reactant-side complex (gas-phase ligand exchange, SiBr4 + AlCl3 → SiBr3Cl + AlBrCl2), S = 0 by ωB97M-V//ωB97X-D3(BJ) (remark: not checked against measurements) → H(298 K) − ΣH(free reactants, 298 K) -33.6 kJ mol⁻¹
amorphous HfO2 with 6.7 OH/nm², reaction [C5H7O2]* + Hf(OtBu)4 → OtBu* + [C5H7O2]Hf(OtBu)3* (Hf(OtBu)4 = tetrakis(tert-butoxo)hafnium) at a full inhibitor layer of acetylacetone (enol) (bound by Hacac + OH* → C5H7O2* + H2O; 3.3 per nm²), 1.19 nm² supercell by HSE06-D3(BJ)//r²SCAN+rVV10 (remark: not checked against measurements; a higher saddle may lie on the way; an unconfirmed saddle; crowded by its periodic images; one patch of a glass that a learned potential made) → activation barrier from the adsorbed state 3.66 eV
Ta(NH2)Cl2*-to-Ta(HCl)(NH)Cl* step on an ε-TaN(10-11) slab terminated by N atoms by harmonic transition-state theory on optB88-vdW//rev-vdW-DF2 (remark: the same calculation in rev-vdW-DF2 missed its lab check on barriers) → log10 of the forward rate coefficient in s⁻¹ at 200 °C -11.6, log10 of the forward rate coefficient in s⁻¹ at 300 °C -7.1, log10 of the forward rate coefficient in s⁻¹ at 400 °C -4.0, log10 k_b(300 °C) in s⁻¹, backward reaction 4.6
[Cu(C4H3O6)(H2O)3]⁻(aq), square pyramidal, doublet, ligand bound by 1 alcohol O and 1 carboxyl O, protonated at alcohol O; ligand, in any protonation state: L-tartrate by B3LYP-D4/C-PCM with 12 explicit outer waters → mean bond length from Cu to the ligand's alcohol O 1.941 Å, mean length of the Cu–O bonds to the ligand's carboxyl donors 1.959 Å, average Cu–OH₂ bond length 2.153 Å, H-bond count with outer waters (solute as donor) 6, number of hydrogen bonds accepted from outer-sphere water molecules 10
the reaction Ti(N(CH3)2)2Cl2* + AlI2* → Ti(N(CH3)2)2Cl* + AlClI2* on Al-terminated γ-TiAl(110) by harmonic transition-state theory on RPBE//rev-vdW-DF2 → log10 k_b (s⁻¹ per site, unit coverages) at 300 °C 7.2
borophosphosilicate glass (BPSG) with 3 B and 2 P atoms per 14 Si atoms (Si28B6P4O75 cell), one NO molecule, static, min.-energy site, 1 cell, d(center–nearest atom) = 2.89 Å in pristine glass, min. contact d(N···O) = 2.78 Å by r²SCAN+rVV10 (remark: the glass is a bond-switching model; the search can miss sites where the gas takes an electron or reacts) → highest harmonic frequency of the guest (host atoms fixed) 1980 cm⁻¹, rigid-host harmonic frequency ω of guest mode 2 (in descending order of frequency) 140 cm⁻¹, 3rd highest harmonic normal-mode frequency of the gas species with the glass network fixed 120 cm⁻¹, harmonic vibrational frequency of the guest's 4th highest mode with the glass atoms frozen 100 cm⁻¹, harmonic vibrational frequency of the guest's 5th highest mode with the glass atoms frozen 80 cm⁻¹, harmonic vibrational frequency of the guest's 6th highest mode with the glass atoms frozen 60 cm⁻¹
InGaZnO4 (amorphous), O atom (bonded to 1 Ga and 2 Zn; 2.97 Å from the defect) at interstitial H (charge +1; as a hydroxyl; nearest metals Ga at 2.4 Å, In at 2.6 Å, Ga at 2.8 Å, Ga at 2.9 Å and Zn at 3.0 Å) by r²SCAN (remark: such values missed their lab check; a learned potential made the glass; includes a lasting rearrangement of the glass) → electric quadrupole coupling constant C_Q of the O-17 nucleus 5.05 MHz, quadrupolar asymmetry parameter η_Q 0.43
antipolar orthorhombic (Pbca) ZrO2 with Ge on 12.5% of the cation sites, with the dopants clustered on neighbouring sites, Zr28Ge4O64 supercell, cell shape and volume relaxed to zero stress by r²SCAN (remark: not checked against measurements) → E − E_Pca2_1 67.6 meV per formula unit
gas-phase dissociation SiH3(NMe2)⁺ → SiH3 + NMe2⁺ by ωB97M-V//ωB97X-D3(BJ) (remark: not checked against measurements; a ground state's spin is unsure; the ion is taken intact, though it has a lower isomer) → E_diss at 0 K 4.59 eV
diamond-structure Ge (Fd-3m) in which Al replaces 1.85% of the atoms (N_Al = 8.1×10²⁰ cm⁻³), periodically repeated neutral dopants, lattice constants fixed at the undoped r2SCAN values, no SOC, L-point conduction band edge by LAK on r²SCAN geometries (remark: not checked against measurements) → E_V(doped) − E_V(undoped) with the host cores aligned 0.096 eV, spectral weight retained by the valence band edge 97 %, aluminum character of the valence band edge 1.8 %, dopant-induced CB edge shift (host-core reference) 0.075 eV, unfolded weight at the conduction band edge E_c 97 %, aluminum character of the conduction band edge 0.5 %
CH3N(C)CH2CH2NCH2(a) → CH3N(C)CH2CH2NCH(a) + H(a) on NiAl(110)-Al/Ni by harmonic transition-state theory on r²SCAN+rVV10//rev-vdW-DF2 (remark: the same calculation in rev-vdW-DF2 missed its lab check on barriers) → log10 of the forward rate coefficient in s⁻¹ at 200 °C 9.3, log10 of the forward rate coefficient in s⁻¹ at 300 °C 10.0, log10 of the forward rate coefficient in s⁻¹ at 400 °C 10.5, log10 k_b (s⁻¹ per site, unit coverages) at 300 °C 7.2
SiMe3F adsorbed on Si(100)-(2×1), with one H on each dimer atom, intact molecule, surface coverage 0.85 nm^-2 by r²SCAN+rVV10 → total Bader charge summed over the adsorbate atoms, net of nuclear charge -0.03 e, adsorption-induced change in vacuum level, ΔE_vac -0.45 eV
gas-phase reaction Si(CH3)3(NHSi(CH3)3) + cyclo[OSiH2OSiH2OSiH2OSiH2] → Si(CH3)3(NHSiH2OSiH2OSiH2OSiH2OSi(CH3)3), second reactant: a molecular model of a siloxane ring of four Si; surface modeled: silica by ωB97M-V//ωB97X-D3(BJ) → Eckart tunnelling factor κ at 100 °C for the highest TS 1, Eckart tunnelling factor κ at 200 °C for the highest TS 1, Eckart tunnelling factor κ at 300 °C for the highest TS 1, Eckart tunnelling factor κ at 400 °C for the highest TS 1
Ti monovacancy in a-Ti35Al15N50, mean of the per-site values by RPBE on r²SCAN geometries (remark: not checked against measurements; a learned potential made the glass; sites were chosen for an easy hop of the host's atom) → energy barrier for a neighboring Ti atom to hop into the vacancy 0.57 eV
beta-Si3N4 (P63/m), interstitial H, charge -1 by HSE06 (remark: its small supercell probably lowers the symmetry) → separation between hydrogen and its 4th closest neighboring nitrogen atom 2.11 Å, k_stretch(H–N) for the 4th nearest N 5.0 eV/Å², separation between hydrogen and its 5th closest neighboring nitrogen atom 2.12 Å, k_stretch(H–N) for the 5th nearest N 3.9 eV/Å², 3rd shortest H–Si interatomic distance 2.24 Å, H–Si stretching force constant for the 3rd nearest Si atom -0.4 eV/Å²
gaseous SrI, name: strontium monoiodide by ωB97M-V//ωB97X-D3(BJ) (remark: not checked against measurements; probably a little low, as the bonds to iodine come out too short) → vertical detachment energy (VDE) of the anion 1.26 eV
reaction Ru(C2H5)Cp(CO)2* + O* → Ru(cyclo[CCHCHCHCH])(C2H5)(CO)2* + OH* on Ru(0001) by optB88-vdW//rev-vdW-DF2 (remark: the same calculation in rev-vdW-DF2 missed its lab check) → reaction barrier referenced to the separately adsorbed reactants 1.21 eV
rock salt Zn0.67Mg0.33O with uncompensated vacancies on 2.08% of the O sites, stress-free, one quasi-random Zn32Mg16O47 cell by HSE06 on r²SCAN+rVV10 geometries (remark: this method missed its lab check) → computed VBM–CBM gap (counting any defect levels) 2.41 eV
solid Fe(C5H5)2, molecular crystal, space group P21/c, 2 formula units per primitive cell by rev-vdW-DF2 → density 1.643 g/cm³, cell edge length parallel to the unique axis 7.984 Å, wavenumber of the lowest-lying optical phonon at the Brillouin zone center 41 cm⁻¹
hafnon (hafnium silicate), vacancy on the Si sublattice, charge -1, spin 1/2, about C1 symmetry, nucleus: Hf with 8 O at 1.97 to 2.40 Å, 3.2 Å from the atom with the most spin by HSE06 (remark: the isotropic part lacks core polarization) → ¹⁷⁷Hf A-tensor eigenvalue of smallest magnitude -5.01 MHz, hafnium-177 hyperfine interaction tensor eigenvalue with the middle absolute value -5.14 MHz, ¹⁷⁷Hf A-tensor eigenvalue of largest magnitude -5.72 MHz
amorphous InGaZnO_x (In/Ga/Zn molar ratio 3/1/1), O atom (bonded to 3 In and 1 Zn; 2.93 Å from the defect) at an O vacancy holding one H (charge +1; as H on metal; the missing O was bonded to 2 In and 1 Ga; nearest metals Ga at 1.6 Å, In at 2.2 Å, In at 2.6 Å, In at 3.2 Å and In at 3.6 Å) by r²SCAN (remark: such values missed their lab check; a learned potential made the glass; the sign means little, as η is near 1) → electric quadrupole coupling constant C_Q of the O-17 nucleus 2.31 MHz, quadrupolar asymmetry parameter η_Q 0.99
intact Si–O bond near the amorphous SiO2/amorphous InGaZnO4 interface, 0.1 Å into the amorphous InGaZnO4 from interface 2, total charge 0, reaction: Si-O + H2 → Si-H + H-O by HISS (remark: one path at one site in one model; an end point may not be fully relaxed; more than one step, with one saddle converged; the path dips below its end; the products have a lower arrangement; not checked against measurements) → back-reaction barrier, E_b,rev 0.52 eV
gaseous AuF, name: gold monofluoride by r²SCAN-D4//ωB97X-D3(BJ) (remark: not checked against measurements) → EA (vertical) 2.28 eV, AEA 2.35 eV, vertical detachment energy (VDE) of the anion 2.63 eV
amorphous InGaZnO_x (In/Ga/Zn molar ratio 4/1/1), O atom (neighbours In at 2.00 Å (which has 5 O), In at 2.06 Å (6 O), In at 2.19 Å (5 O)), quenched structure 3, no defects, broadening of 1 eV, energy axis shifted so the ZnO peak matches experiment by r²SCAN with half a core hole (remark: such values missed their lab check; a learned potential made the glass) → X-ray absorption onset E_onset at the O K edge (0.25 Mb criterion) 531.01 eV, spectral centroid E_c of the oxygen K-edge absorption in the range 528 to 548 eV 538.59 eV, oxygen K-edge absorption peak energy (1st of 5 peaks) 532.6 eV, energy of the 2nd of 5 maxima in the oxygen K-edge X-ray absorption spectrum 535.9 eV, E_peak (O K-edge absorption, peak 3 of 5) 538.9 eV, energy of the 4th of 5 peaks in the oxygen K-edge X-ray absorption spectrum 542.4 eV